GeSi3 (space group P-4m2), K on Si's site, an ordered alloy, on the 2g site with 2 Si + 2 Ge neighbours at a mean 2.38 Å
functional: DD-RSH-CAM
remark: a charge may not be stable; a further charge may be stable; this method missed its lab check
most positive stable charge: 1 e
minimum stable charge q_min: -2 e

hcp Ru(0001) / 4 atomic planes of Mo2N (fcc metal with ordered N in half of its octahedral holes)(001) / hcp Ru(0001) junction, stack listed bottom to top, 17:6:17 surface unit cells, maximum strain 2.3%, twist between close-packed rows of successive crystals 4° then 4°
functional: LAK + Landauer transport
remark: the same calculation in r2SCAN missed its lab check on sharp joins of pure metals; an idealized interface
resistance–area product (RA): 2.18 fΩ m²
electron reflection coefficient R (mean): 78.7 %
Landauer G/A: 0.3616 ×10¹⁵ S/m²

gas-phase reaction AlH2(EtCp) → AlH2(CH3) + cyclo[C(CH2)CHCHCHCH]
functional: CCSD(T)//PBE0-D3(BJ)
remark: the same calculation in ωB97M-V missed its lab check on main-group barriers; a bond opens before this saddle, over an unknown barrier
activation enthalpy at 298 K (one step): 204.4 kJ/mol

YF3(010), ligand transfer F* + BCl3 → Cl* + BFCl2, which hands Cl to a top Y atom (originally bonded to 8 F), 1.66 nm² cell
functional: transition-state theory on ωB97M-V//r2SCAN+rVV10
remark: r2SCAN+rVV10 missed its lab check on barriers; a lower path may exist; the products lie above the transition state; the saddle may be that of another motion
common logarithm of the elementary-step rate constant in s⁻¹ at 150 °C, referenced to the adsorbed state: 9.0
common logarithm of the elementary-step rate constant in s⁻¹ at 250 °C, referenced to the adsorbed state: 9.7
common logarithm of the elementary-step rate constant in s⁻¹ at 350 °C, referenced to the adsorbed state: 10.1

initially bare anatase TiO₂(101) surface at an adsorbed HCl coverage of 3.4 nm⁻², removal of one surface atom as H2O(g), 1.16 nm² surface cell
functional: RPBE//r2SCAN+rVV10
remark: not checked against measurements; an upper bound
minimum removal energy over the sites sampled, any ligands coming from the surface: 0.64 eV

surface reaction SiBr₃CH₃_ads → SiBr₃_ads + CH₃_ads on NbSi₂(101̄2), Si termination
functional: harmonic transition-state theory on optB88-vdW//rev-vdW-DF2
remark: the same calculation in rev-vdW-DF2 missed its lab check on barriers; only an estimate, as no saddle converged; further bonds break past the saddle
log10(k_1/s⁻¹), forward step, T = 200 °C: -0.9
log10(k_1/s⁻¹), forward step, T = 300 °C: 1.5
log10(k_1/s⁻¹), forward step, T = 400 °C: 3.2
log10 of the reverse rate constant in s⁻¹ at 300 °C, per site at unit coverages: -4.8
log10 of the reaction probability per incident gas molecule at 300 °C: -10.9

I⁻ + ZrOI⁺ ion-pair channel of gas-phase ZrOI₂ under electron impact
functional: B2GP-PLYP-D3(BJ)//ωB97X-D3(BJ)
remark: not checked against measurements
0 K thermochemical limit for the reaction: 7.84 eV

amorphous HfO₂ with 6.7 OH per 100 Å² of surface, reaction O-H* + HfCp(NMe2)3 → O-Hf(C5H5)(NMe2)2* + HNMe2 (HfCp(NMe2)3 = (cyclopentadienyl)tris(dimethylamido)hafnium) at a full inhibitor layer of butyl(dimethylamino)dimethylsilane (bound by SiMe2(nBu)(NMe2) + H* → SiC6H15* + C2H7N; 2.5 per nm²), 1.19 nm² supercell
functional: ωB97M-V//r2SCAN+rVV10
remark: not checked against measurements; from a constrained structure, not a true saddle; one patch of a glass that a learned potential made
E_TS − E(separated reactants): 5.46 eV
transition-state energy relative to the adsorbed state: 6.34 eV
transition-state destabilization by the inhibitor (positive if raised), inhibited minus uninhibited surface at their respective best sites: 7.27 eV

β-Si3N4(0001) with 6.0 NH2 and 6.0 NH per nm², reaction Hf-N-H* + AlCl3 → Hf-N-AlCl2* + HCl (next cycle's ligand exchange; following N-H* + HfCl4 → N-HfCl3* + HCl and then N-HfCl3* + NH3 → N-HfCl2(NH2)* + HCl and then N-HfCl2(NH2)* + NH3 → N-HfCl(NH2)2* + HCl and then N-HfCl(NH2)2* + NH3 → N-Hf(NH2)3* + HCl; the grafted Hf is bonded to one N and two NH2 of the surface), 1.50 nm² cell
functional: RPBE//r2SCAN+rVV10
remark: not checked against measurements
reactant adsorption energy (negative if bound): -1.93 eV
overall reaction energy, from separated reactants to separated products: -0.94 eV
E(adsorbed products) − E(separated reactants), before desorption: -1.06 eV
energy cost of desorbing the gaseous product from the surface: 0.12 eV

amorphous oxide with a metal composition of In:Ga:Zn = 2:1:1, Ga atom (bonded to 5 O at 1.89 to 2.00 Å), undefected host, quenched structure no. 3
functional: DFT (r2SCAN)
remark: such values missed their lab check; a learned potential made the glass; the sign means little, as η is near 1
⁷¹Ga C_Q: -12.2 MHz
asymmetry η_Q of the quadrupole coupling tensor: 0.92

low-density non-crystalline InGaZnO₄ (mass density 5.53 g/cm³), O atom (bonded to 2 In and 1 Ga at 1.87 to 2.11 Å), undefected host, quenched structure no. 4
functional: HSE06 on r2SCAN geometries
remark: such values missed their lab check; a learned potential made the glass
¹⁷O quadrupole coupling constant (C_Q): 2.56 MHz

bulk self-diffusion of ruthenium
functional: RPBE
remark: the same calculation in r2SCAN missed its lab check
activation enthalpy of diffusion, including any defect formation enthalpy: 4.91 eV

stack of monoclinic HfO2(001) between TiN(111) electrodes, interface number 1
functional: hybrid DFT (HSE06)
remark: one small model of the interface; this method failed its lab check
electron Schottky barrier height at the metal/oxide interface: 0.73 eV

amorphous SiO₂ slab with an areal density of 4.1 OH per nm², etch step (*O)3SiF + H(g) → (*O)2SiF• + *OH (H• breaking the Si-O back bond, from the O side), initial bond lengths at one Si site: Si–F 1.58 Å, Si–O 1.60, 1.61, 1.63 Å, cell area 1.45 nm²
functional: transition-state theory on r2SCAN+rVV10
remark: this method missed its lab check on barriers; one patch of a glass that a learned potential made; one site of one small amorphous model; semilocal DFT tends to lower or remove radicals' barriers; the reference surface relaxed to a lower form; the surface is metastable, as it has a lower form
base-10 logarithm of the forward rate per unoccupied site in s⁻¹, from the gas at 1 Torr, 25 °C: -17.5
base-10 logarithm of the forward rate per unoccupied site in s⁻¹, from the gas at 1 Torr, 250 °C: -7.7
base-10 logarithm of the forward rate per unoccupied site in s⁻¹, from the gas at 1 Torr, 600 °C: -2.4

amorphous Ga-Zn oxide (Ga:Zn = 1:1), Zn atom (bonded to 4 O; 3.83 Å from the defect) at an O vacancy (charge 0; the missing O was bonded to 2 Ga and 2 Zn; nearest metals Ga at 1.4 Å, Ga at 1.6 Å, Zn at 2.3 Å, Zn at 2.8 Å and Zn at 2.9 Å)
functional: DFT (r2SCAN)
remark: not checked against measurements; a learned potential made the glass; with the core hole its sign may differ
initial-state contribution to the Zn 1s binding energy shift from the average over Zn atoms in the defect-free film: 0.12 eV
initial-state contribution to the Zn 1s binding energy shift, referenced to the same atom with no defect present: 0.07 eV

layered hexagonal (held flat) GaN with Sc on 16.7% of the cation sites, clamped to the wurtzite phase's (0001) plane at -2% biaxial strain, one quasi-random Ga40Sc8N48 cell
functional: HSE06 on r2SCAN+rVV10 geometries
remark: not checked against measurements
highest occupied level with respect to that of the wurtzite film, using the anions for alignment: 0.30 eV
conduction band minimum relative to that of the wurtzite film, aligned at the anions: 0.03 eV

polar orthorhombic (Pca21) ZrO₂ with Ce on 12.5% of the cation sites, (001) film, equibiaxial strain -2%, one SQS realization, cell contents Zr₂₈Ce₄O₆₄
functional: r2SCAN+rVV10
Ce effective coordination number: 6.8
average bond length of Ce: 2.259 angstrom
Zr effective coordination number: 6.8
average bond length of Zr: 2.135 angstrom
O effective coordination number: 3.4
average bond length of O: 2.145 angstrom

β-Ga2O3 (space group C2/m), Pd on Ga's site, on the 4i site with 6 O neighbours at a mean 2.00 Å
functional: DD-RSH-CAM
remark: this charge state isn't settled
closest palladium–oxygen distance, charge state +1: 1.97 angstrom
displacement of Pd from the lattice site in charge state +1: 0.08 angstrom
closest palladium–oxygen distance, charge state 0: 1.96 angstrom
displacement of Pd from the lattice site in charge state 0: 0.06 angstrom
closest palladium–oxygen distance, charge state -1: 2.12 angstrom
displacement of Pd from the lattice site in charge state -1: 0.02 angstrom

a Ge dangling bond (backed by two Si and one Ge) near the interface of SiO2 on relaxed Si0.75Ge0.25(001), 0.9 Å into the Si0.75Ge0.25 from interface 1, total charge +1, reaction: Ge-H + H in a bond of the channel → bare Ge + H2
functional: r2SCAN + harmonic transition-state theory
remark: one path at one site in one model; only H's modes are counted; no tunnelling; the same calculation in HSE06 missed its lab check
forward kinetic isotope effect, k_H/k_D, at 125 °C: 3.2
forward kinetic isotope effect, k_H/k_D, at 400 °C: 2.0
reverse-rate isotope ratio, H over D, at T = 125 °C: 4.1
reverse-rate isotope ratio, H over D, at T = 400 °C: 2.7

heavily doped Ge (Fd-3m) with Te substituting for 1.85% of the host atoms (8.1×10²⁰ cm⁻³), periodic array of neutral dopants, at the undoped r2SCAN lattice, conduction band edge taken at L
functional: DFT (r2SCAN)
remark: not checked against measurements
spin-orbit correction to the Fermi energy measured from the conduction band minimum of the undoped host with rigid bands at the same electron density: 0.000 eV

amorphous In-Zn-O with In:Zn = 5:1, O atom (bonded to 3 In; 3.52 Å from the defect) at interstitial H (charge -1; as H on metal; nearest metals In at 1.9 Å, In at 2.0 Å, In at 2.7 Å, In at 2.9 Å and In at 3.4 Å)
functional: DFT (r2SCAN)
remark: such values missed their lab check; a learned potential made the glass; usually not the lowest form at this charge; includes a lasting rearrangement of the glass
¹⁷O quadrupole coupling constant (C_Q): 3.33 MHz
asymmetry η_Q of the quadrupole coupling tensor: 0.42

decomposition of adsorbed SiCl₂N(C(CH₃)(NCH₃))(CH₃) to adsorbed Me-amd and SiCl₂ on Si-terminated IrSi(011) (lattice parameters b < a < c), Me-amd: N,N'-dimethylacetamidinate
functional: optB88-vdW//rev-vdW-DF2
remark: the same calculation in rev-vdW-DF2 missed its lab check
transition-state energy relative to the adsorbed reactant: 0.77 eV

free pair of neutral scandium and tellurium atoms, lowest electronic state obtained, classical binary collision, repulsive part of the potential only, energy in the centre-of-mass frame
functional: scalar-relativistic r2SCAN
remark: not checked against measurements
diffusion cross section at 100 eV: 4.84 Å²
diffusion cross section at 300 eV: 2.90 Å²
diffusion cross section at 1000 eV: 1.46 Å²
diffusion cross section at 3000 eV: 0.736 Å²

gaseous RuO4
functional: PBE0-D3(BJ)
molecular dipole moment: 0.00 D
HOMO energy: -10.47 eV
calculated H-L gap: 5.45 eV
zero-point energy: 35.1 kJ/mol
standard-state entropy at 298 K: 285 J/(mol K)

the gas-phase dissociative ionization e⁻ + LaH(vinyl)2 → LaH(vinyl) + C2H3⁺ + 2 e⁻
functional: r2SCAN-D4//ωB97X-D3(BJ)
remark: not checked against measurements
0 K thermochemical limit for the reaction: 11.87 eV

gas-phase electron-impact dissociative ionization ScF₂ + e⁻ → F⁺ + ScF + 2e⁻
functional: r2SCAN-D4//ωB97X-D3(BJ)
remark: not checked against measurements
0 K thermochemical limit for the reaction: 24.12 eV

bare Cu(111) slab, surface Cu atom (bonded to 9 Cu, and to S of the adsorbate; 0.1 Å above the adsorbate-free surface's top heavy atom; one of 3 alike) beside intact adsorbed SH, areal coverage of 1.14 per square nanometer
functional: PBEsol ΔSCF on r2SCAN+rVV10 geometries
Fermi-referenced Cu 2p3/2 XPS binding energy calibrated to a single measured peak: 932.76 eV
Cu 2p3/2 relative binding energy (substrate line set to zero): -0.05 eV

oxygen vacancy in a stack of (010)-oriented monoclinic HfO₂ between two Mo(110) electrodes, 2.2 angstrom from the electrode's outer atomic plane at interface no. 2, bonding partners 2 Hf and 1 Mo, 9.4×10¹³ per square centimetre
functional: DFT-PBEsol
remark: one site in one model; not checked against measurements
defect formation energy at the electrode Fermi level, referenced to O₂ molecules: 4.49 eV
E_scav(O), this site → interstitial in the electrode interior (negative = exothermic): 3.62 eV
O transfer energy from this site to the nearer interface (negative = favourable): -0.15 eV

Y3Ru (space group Pnma), r2SCAN structure, axes c < a < b
functional: LAK + Boltzmann transport with a constant mean free path
remark: not checked against measurements
transverse Lorentz-force magnetoresistance Δρ/ρ (mean over three axes, B × MFP = 100 T nm): 4.9 %
transverse Lorentz-force magnetoresistance Δρ/ρ (mean over three axes, B × MFP = 1000 T nm): 100 %
longitudinal orbital MR ratio [ρ(B) − ρ(0)]/ρ(0) at Bℓ = 100 T nm, three-axis mean: 2.9 %
longitudinal orbital MR ratio [ρ(B) − ρ(0)]/ρ(0) at Bℓ = 1000 T nm, three-axis mean: 45 %

ScAl7N8 (space group Cm), Na on Al's site, an ordered alloy, on the 2a site with 4 N neighbours at a mean 1.91 Å
functional: DFT (r2SCAN)
remark: this charge state isn't settled
closest sodium–nitrogen distance, charge state +4: 2.22 angstrom
displacement of Na from the lattice site in charge state +4: 2.03 angstrom
closest sodium–nitrogen distance, charge state -1: 2.18 angstrom
displacement of Na from the lattice site in charge state -1: 0.09 angstrom

the gas-phase reaction ZrBr4 + H2S → ZrBr3(SH) + HBr
functional: PBE0-D3(BJ)
remark: not checked against measurements
heat of reaction at 298 K (ΔH, negative if exothermic): 62.9 kJ/mol
ΔS(298 K, 1 bar) for the reaction: 23 J/(mol K)

free pair of neutral titanium and strontium atoms, lowest electronic state identified
functional: scalar-relativistic r2SCAN
energy of the next electron configuration found above the lowest at 2 Å separation: 0.42 eV
energy of the next electron configuration found above the lowest at 2.2 Å separation: 0.53 eV
energy of the next electron configuration found above the lowest at 2.4 Å separation: 0.39 eV
energy of the next electron configuration found above the lowest at 2.6 Å separation: 0.32 eV